Computed values

Li2Ba2ZrS5 (C2/m)
functional: HSE
calculated band gap: 1.93 eV

TaWMo2 (Immm), (100) surface, 11.1 Å film
functional: HSE12s
calculated band gap: 0.00 eV

La4ZnAl2(10-11) (R-3m), film thickness 8.9 Å
functional: HSE
calculated band gap: 0.00 eV

TaAs (tantalum arsenide) (P63/mmc), (10-10)-oriented surface, film thickness 8.7 Å
functional: HSE
calculated band gap: 0.00 eV

Nb3Au2 (I4/mmm)
functional: vdW-DF2
calculated band gap: 0.00 eV

In2Ga2BAs5 (R3m), (11-20) surface, 6.0 Å film
functional: HSE
calculated band gap: 0.67 eV

MnAgZn(110) (P4/nmm), film thickness 5.9 Å
functional: optPBE-vdW
calculated band gap: 0.00 eV

La2Al2Se, slab cut parallel to the (11-20) plane, approximately 9 Å thick, indexed in the unit cell of the ordered structure
functional: HSE
calculated band gap: 0.00 eV